Simulation summary

DFT (r2SCAN) gives polar orthorhombic (Pca21) HfO2 with Ba on 3.12% of the cation sites and compensating vacancies on 1.56% of the O sites ((001) film at -3% biaxial strain, one quasi-random Hf31BaO63 cell, single domain, axis 1 the long one and 3 along the polarization as counted from fluorite) (remark: not checked against measurements) an e31 piezoelectric coefficient of -0.78 C/m², an e32 piezoelectric coefficient of -1.68 C/m², an e15 piezoelectric coefficient of -0.02 C/m² and an e24 piezoelectric coefficient of 0.74 C/m².
r2SCAN+rVV10 predicts that ZrO2:Si in the polar orthorhombic phase at 12.5% cation substitution, the dopants filling adjacent (100) cation planes in turn (stress-free, Zr28Si4O64 cell, single domain, axis 1 the long one and 3 along the polarization as counted from fluorite) (remark: not checked against measurements) has an e31 piezoelectric coefficient of -0.60 C/m², an e32 piezoelectric coefficient of -1.66 C/m², an e15 piezoelectric coefficient of -0.03 C/m² and an e24 piezoelectric coefficient of 0.97 C/m².
r2SCAN+rVV10 predicts that polar orthorhombic (Pca2_1) ZrO2, La on 12.5% of cation sites, Ti on 6.25% of cation sites, compensating O vacancies on 3.12% of O sites (stress-free, one quasi-random Zr26La4Ti2O62 cell, single domain, axis 1 the long one and 3 along the polarization as counted from fluorite) (remark: not checked against measurements; the polar phase is strongly distorted) has an e31 piezoelectric coefficient of 1.78 C/m², an e32 piezoelectric coefficient of -0.67 C/m², an e15 piezoelectric coefficient of 0.50 C/m² and an e24 piezoelectric coefficient of 1.42 C/m².
DFT (LDA) predicts that (Ca, Si)-codoped w-AlN with Ca on 25% and Si on 25% of cation sites (stress-free, one quasi-random Al24Ca12Si12N48 cell, single domain) (remark: not checked against measurements) has an e31 piezoelectric coefficient of -0.50 C/m², an e15 piezoelectric coefficient of -0.22 C/m² and an e31,f piezoelectric coefficient of a substrate-clamped film of -1.12 C/m².
DFT (r2SCAN) predicts that polar Pca2₁ Hf0.5Zr0.5O2 with anion-site N at 6.25% and charge-compensating O vacancies at 3.12% of the O sites (stress-free, one quasi-random Hf16Zr16O58N4 cell, single domain, axis 1 the long one and 3 along the polarization as counted from fluorite) (remark: not checked against measurements) has an e31 piezoelectric coefficient of -0.66 C/m², an e32 piezoelectric coefficient of -1.08 C/m², an e15 piezoelectric coefficient of -0.08 C/m² and an e24 piezoelectric coefficient of 0.93 C/m².
DFT-PBEsol gives polar orthorhombic (Pca21) Hf0.5Zr0.5O2 with Ce on 25% of the cation sites (stress-free, one quasi-random Hf12Zr12Ce8O64 cell, single domain, axis 1 the long one and 3 along the polarization as counted from fluorite) (remark: not checked against measurements) an e31 piezoelectric coefficient of -0.33 C/m², an e32 piezoelectric coefficient of -0.84 C/m², an e15 piezoelectric coefficient of -0.02 C/m² and an e24 piezoelectric coefficient of 0.77 C/m².
DFT (LDA) predicts that (Mg, Ta)-codoped w-AlN with Mg on 25% and Ta on 12.5% of cation sites ((0001) film at +3% biaxial strain, one quasi-random Al30Mg12Ta6N48 cell, single domain) (remark: not checked against measurements) has an e31 piezoelectric coefficient of -0.60 C/m², an e15 piezoelectric coefficient of -0.11 C/m² and an e31,f piezoelectric coefficient of a substrate-clamped film of -6.41 C/m².
DFT-PBEsol gives polar orthorhombic (Pca21) Hf0.5Zr0.5O2 with La on 6.25% of the cation sites and P on 6.25% of the cation sites (stress-free, one quasi-random Hf14Zr14La2P2O64 cell, single domain, axis 1 the long one and 3 along the polarization as counted from fluorite) (remark: not checked against measurements; the polar phase is strongly distorted; a more distorted form of the stress-free polar phase is lower) an e31 piezoelectric coefficient of 0.04 C/m², an e32 piezoelectric coefficient of -3.76 C/m², an e15 piezoelectric coefficient of 0.36 C/m² and an e24 piezoelectric coefficient of 0.24 C/m².
r2SCAN+rVV10 predicts that polar orthorhombic (Pca21) Hf0.5Zr0.5O2 with Ba on 6.25% of the cation sites and compensating vacancies on 3.12% of the O sites ((111) film at +2% biaxial strain, one quasi-random Hf15Zr15Ba2O62 cell, single domain, axis 1 the long one and 3 along the polarization as counted from fluorite) (remark: not checked against measurements; the polar phase is strongly distorted) has an e31 piezoelectric coefficient of -1.57 C/m², an e32 piezoelectric coefficient of -1.86 C/m², an e15 piezoelectric coefficient of -0.20 C/m² and an e24 piezoelectric coefficient of 0.44 C/m².
DFT (LDA) predicts that polar orthorhombic (Pca21) ZrO2 with Ga on 6.25% of the cation sites and compensating vacancies on 1.56% of the O sites ((001) film at -3% biaxial strain, one quasi-random Zr30Ga2O63 cell, single domain, axis 1 the long one and 3 along the polarization as counted from fluorite) (remark: not checked against measurements) has an e31 piezoelectric coefficient of 0.73 C/m², an e32 piezoelectric coefficient of -2.13 C/m², an e15 piezoelectric coefficient of 0.21 C/m² and an e24 piezoelectric coefficient of 1.24 C/m².
DFT (LDA) predicts that polar orthorhombic (Pca21) Hf0.5Zr0.5O2 with Ga on 6.25% of the cation sites and compensating vacancies on 1.56% of the O sites ((111) film at +2% biaxial strain, one quasi-random Hf15Zr15Ga2O63 cell, single domain, axis 1 the long one and 3 along the polarization as counted from fluorite) (remark: not checked against measurements) has an e31 piezoelectric coefficient of -1.70 C/m², an e32 piezoelectric coefficient of -1.70 C/m², an e15 piezoelectric coefficient of -0.25 C/m² and an e24 piezoelectric coefficient of 0.89 C/m².
DFT (r2SCAN) gives polar orthorhombic (Pca2_1) ZrO2, La on 6.25% of cation sites, Gd on 6.25% of cation sites, compensating O vacancies on 3.12% of O sites (stress-free, one quasi-random Zr28La2Gd2O62 cell, single domain, axis 1 the long one and 3 along the polarization as counted from fluorite) (remark: not checked against measurements; the polar phase is strongly distorted) an e31 piezoelectric coefficient of 0.32 C/m², an e32 piezoelectric coefficient of -0.78 C/m², an e15 piezoelectric coefficient of 0.10 C/m² and an e24 piezoelectric coefficient of 0.93 C/m².
r2SCAN+rVV10 gives the polar Pca2₁ phase of HfO2 with 18.8 cat.% Ti (stress-free, one quasi-random Hf26Ti6O64 cell, single domain, axis 1 the long one and 3 along the polarization as counted from fluorite) (remark: not checked against measurements) an e31 piezoelectric coefficient of -3.69 C/m², an e32 piezoelectric coefficient of -2.45 C/m², an e15 piezoelectric coefficient of -0.79 C/m² and an e24 piezoelectric coefficient of 0.70 C/m².
DFT (r2SCAN) predicts that wurtzite GaN doped with 33.3% La on the cation sites ((0001) film at -2% biaxial strain, one quasi-random Ga32La16N48 cell, single domain) (remark: not checked against measurements) has an e31 piezoelectric coefficient of -0.97 C/m², an e15 piezoelectric coefficient of -0.77 C/m² and an e31,f piezoelectric coefficient of a substrate-clamped film of -1.05 C/m².
DFT (LDA) gives polar orthorhombic (Pca21) HfO2 with Gd on 12.5% of the cation sites and compensating vacancies on 3.12% of the O sites ((111) film at +2% biaxial strain, one quasi-random Hf28Gd4O62 cell, single domain, axis 1 the long one and 3 along the polarization as counted from fluorite) (remark: not checked against measurements; the polar phase is strongly distorted) an e31 piezoelectric coefficient of -0.08 C/m², an e32 piezoelectric coefficient of -1.15 C/m², an e15 piezoelectric coefficient of 0.11 C/m² and an e24 piezoelectric coefficient of 1.04 C/m².
DFT (r2SCAN) predicts that polar orthorhombic (Pca21) HfO2 with Y on 6.25% of the cation sites and compensating vacancies on 1.56% of the O sites ((001) film at -3% biaxial strain, one quasi-random Hf30Y2O63 cell, single domain, axis 1 the long one and 3 along the polarization as counted from fluorite) (remark: not checked against measurements) has an e31 piezoelectric coefficient of -0.54 C/m², an e32 piezoelectric coefficient of -1.52 C/m², an e15 piezoelectric coefficient of 0.06 C/m² and an e24 piezoelectric coefficient of 0.81 C/m².
DFT (r2SCAN) gives polar orthorhombic (Pca21) Hf0.5Zr0.5O2 with Ca on 3.12% of the cation sites and compensating vacancies on 1.56% of the O sites ((001) film at -2% biaxial strain, one quasi-random Zr16Hf15CaO63 cell, single domain, axis 1 the long one and 3 along the polarization as counted from fluorite) (remark: not checked against measurements) an e31 piezoelectric coefficient of -0.64 C/m², an e32 piezoelectric coefficient of -1.66 C/m², an e15 piezoelectric coefficient of -0.02 C/m² and an e24 piezoelectric coefficient of 0.77 C/m².
DFT (r2SCAN) predicts that wurtzite AlN doped with 33.3% Sb on the cation sites (stress-free, one quasi-random Al32Sb16N48 cell, single domain) (remark: not checked against measurements; the gap is narrow, which makes responses unsure) has an e31 piezoelectric coefficient of 0.19 C/m², an e15 piezoelectric coefficient of -0.04 C/m² and an e31,f piezoelectric coefficient of a substrate-clamped film of -0.02 C/m².
DFT (LDA) gives polar orthorhombic (Pca21) HfO2 with Ca on 3.12% of the cation sites and compensating vacancies on 1.56% of the O sites ((001) film at -3% biaxial strain, one quasi-random Hf31CaO63 cell, single domain, axis 1 the long one and 3 along the polarization as counted from fluorite) (remark: not checked against measurements) an e31 piezoelectric coefficient of -0.31 C/m², an e32 piezoelectric coefficient of -1.61 C/m², an e15 piezoelectric coefficient of 0.12 C/m² and an e24 piezoelectric coefficient of 0.86 C/m².
DFT (LDA) gives cation-codoped polar orthorhombic ZrO2 containing Y (9.38% of cation sites) and V (9.38% of cation sites) (stress-free, one quasi-random Zr26Y3V3O64 cell, single domain, axis 1 the long one and 3 along the polarization as counted from fluorite) (remark: not checked against measurements) an e31 piezoelectric coefficient of -0.55 C/m², an e32 piezoelectric coefficient of -1.25 C/m², an e15 piezoelectric coefficient of -0.13 C/m² and an e24 piezoelectric coefficient of 0.87 C/m².